DFT results

PET-OMAD-S (machine-learned potential) run on In2AsBi (P-4m2), V_{In}⁰, 32-atom supercell, elemental reference states finished: energy of formation = 1.43 eV
MACE-MPA-0 (machine-learned potential) run on HfTi3N4 (I4/mmm), V_{N}⁰ (next to 2 Hf and 4 Ti), 32-atom supercell, elemental reference states finished: energy of formation = 2.90 eV
HSE06 run on CaSn2Te3 (P-3m1), (10-10) facet, 7.7-Å-thick slab finished: computed smallest direct gap = 0.929 eV
HSE06 run on Ge3SiC (Cm), (010) facet, 5.5-Å-thick slab finished: conduction band minimum below the vacuum level = 4.15 eV
r²SCAN run on In2AlAsSb2 (I-4m2), (100) facet, 6.6-Å-thick slab finished: computed smallest direct gap = 0.918 eV
PBEsol run on BaSr3Rh4Co4Sn8 (I4mm) finished: density of states N(E) averaged over approximately E_F ± 0.4 eV = 0.767 states/eV per atom, frequency of the highest optical mode at Γ in the computed cell = 238.2 cm⁻¹, excess enthalpy over a mechanical mixture of P4/nmm BaRhCoSn2 and P4/nmm SrRhCoSn2 = 1.194 meV atom⁻¹
HSE06 run on Fe3Pt2Ni2 (P-1) (remark: doubtful: the cells may be in different spin or electronic states, so their differences needn't come from the stated change) finished: density of states N(E) averaged over approximately E_F ± 0.4 eV = 0.370 states/eV per atom, electron spin polarization in an energy window around E_F = -43.92 %, largest atomic spin magnetic moment = 3.364 μ_B
HSE06 run on platinum disulphide (Pbca), nanosheet, thickness of 2 layers finished: conduction band minimum below the vacuum level = 3.47 eV
r²SCAN run on LuZn2 (Imma) finished: volume = 18.5 A^3/atom
HISS run on europium hydride bromide (P4/nmm), (100) facet, 4.1-Å-thick slab finished: largest atomic spin magnetic moment = 6.810 μ_B
r2SCAN-L run on Ca2Ir4ZnSi3 (P-4m2), Al substituting for Si (4-fold site), 1 in 9 (remark: doubtful: it includes the strain energy of another functional's geometry) finished: ΔE_sub = -0.29 eV
HSE06 run on CaFeNiSi2 (I-4m2), (100) surface, 9.7 Å film (remark: doubtful: it includes the strain energy of another functional's geometry) finished: surface energy σ = 0.83 J m-2
vdW-DF-cx run on ZrCoGa (P-62m), (10-10) facet, 19.8-Å-thick slab (remark: doubtful: it includes the strain energy of another functional's geometry) finished: surface energy σ = 2.35 J m-2
PBEsol+U run on MgCu2SiSe3Te (Cm), (010) facet, 12.2-Å-thick slab finished: computed bandgap energy = 1.70 eV
r2SCAN+D3(BJ) run on TiPt2Se3Te3 (P3m1), Ti_{Te}⁰ (site 3 of 3), 36-atom supercell, elemental reference states finished: energy of formation = 0.08 eV
BLYP run on Ti3Ag3S8 (R-3m) finished: density of states N(E) averaged over approximately E_F ± 0.4 eV = 0.362 states/eV per atom
PBEsol run on triiron silicide (P6_3/mmc), (0001) facet, 4.1-Å-thick slab finished: electron work function = 5.05 eV
HSE06 run on Zr3TiNi4In2Sb2 (C2) finished: excess enthalpy over a mechanical mixture of I-42d Ti2Ni2InSb and I-42d Zr2Ni2InSb = 11.99 meV atom⁻¹
PET-OMat-S (machine-learned potential) run on TiFeNiAl (F-43m), V_{Ti}⁰, 32-atom supercell, elemental reference states finished: energy of formation = 2.77 eV
HSE06+D3 run on As4O2Se3S (Cm) finished: ρ_calc = 4.820 g/cc, average nearest-neighbor distance ⟨d_NN⟩ = 2.128 angstrom, unit-cell edge length a = 10.93 angstrom, unit-cell parameter b = 3.900 angstrom, unit-cell parameter c = 9.938 angstrom, β (conventional cell) = 102.4 deg
r²SCAN run on Sn3Ge3Se4Te2 (Cm) finished: heat of formation = -0.23 eV per atom
r2SCAN+SOC run on Ta6WMo (I4/mmm) finished: density of states N(E) averaged over approximately E_F ± 0.4 eV = 1.060 states/eV per atom
MGGAC run on Ca3Mg2Ag (P4/mmm) finished: density of states N(E) averaged over approximately E_F ± 0.2 eV = 0.722 states/eV per atom
r²SCAN run on Hf3TiBi2P2 (P3m1), (11-20) facet, 9.4-Å-thick slab finished: electron work function = 4.17 eV